Calculated properties

- (110)-oriented Ir8V surface (No. 139), 11.4 Å slab: HSE06 hybrid DFT work function 5.32 eV
- (001)-oriented Nb8Ta3 surface (No. 12), 18.6 Å slab: rev-vdW-DF2 work function 4.15 eV
- Fe2Ge, (10-10) slab, thickness of about 11 Å, with substitution of the outermost Fe by Ni: HSE12s (remark: doubtful) work function 4.36 eV
- (100)-oriented Mn2YGe2 surface (No. 139), 7.8 Å slab: BEEF-vdW work function 4.38 eV
- (110)-oriented PtRh4Ta5 surface (No. 123), 6.0 Å slab: DFT-LDA work function 4.42 eV
- (110)-oriented Ga5PtRh4 surface (No. 123), 8.3 Å slab: HSE06 hybrid DFT work function 4.74 eV
- CoIr4Ru4, (100) slab, thickness: approx. 8 Å, indexing: ordered cell: MS-B86bl (remark: doubtful) work function 4.46 eV
- (11-20)-oriented Ga2Zn2LaCa2 surface (No. 166), 11.1 Å slab: r2SCAN meta-GGA (remark: doubtful: the cells may differ in a second way, such as a distortion that only some of them made, so their differences needn't come from the stated change) work function 3.39 eV
- Fe2RhAu (I4/mmm), (100) surface, 5.7 Å film: MS-B86bl work function 4.63 eV
- (100)-oriented Sc5Se4S surface (No. 87), 8.5 Å slab: HISS+SOC work function 2.67 eV
- (10-10)-oriented MnCr2 surface (No. 164), 10.2 Å slab: GGA-PBEsol work function 4.34 eV
- (10-10)-oriented CuZr6Te2 surface (No. 189), 6.6 Å slab: HSE06 hybrid DFT work function 3.57 eV